First-principles data

| compound | symmetry | method | mean electron mass [electron masses] |
|---|---|---|---|
| Ge5SnN8 | I-4 | GGA-PBEsol | 0.18 |